Computed values

We ran ωB97M-V//ωB97X-D3(BJ) on gaseous Fe(CO)4(PF3) (name: tetracarbonyl(trifluorophosphine)iron) and found that its Fe 3d contribution to the orbital from which the electron is removed in vertical ionisation is 60 %, its C 2p contribution to the orbital from which the electron is removed in vertical ionisation is 17 %, its O 2p contribution to the orbital from which the electron is removed in vertical ionisation is 14 % and its rms radius of the hole orbital for vertical ionization is 1.6 angstrom.

When one impact of a neutral 25 eV F atom on Si(100)-(2×1):Br with one Br per dimer Si atom (normal incidence, impact parameter 0.93 Å to Br (2.1 Å above the top) and 0.70 Å to Si (at the top), slab at 0 K) is calculated with r²SCAN molecular dynamics (remark: one trajectory, not a mean), the largest depth attained by F along the inward normal from the uppermost host atom (negative above it) is 0.15 angstrom, the r_min(projectile–Br) over the trajectory is 1.27 angstrom, the r_min(projectile–Si) over the trajectory is 1.12 angstrom, the max. recoil KE of any Si slab atom is 14.52 eV and the max. recoil KE of any Br slab atom is 5.00 eV.